Simulation summary

sulfur substituting for aluminum at the Σ9 (221)[11̄0] symmetric tilt grain boundary in CsCl-type RuAl, solute concentration at the boundary of 1 atom/0.80 nm² / PBEsol (remark: not checked against measurements) / solute segregation energy to the energetically preferred site from a substitutional site in bulk RuAl (negative if bound): -0.81 eV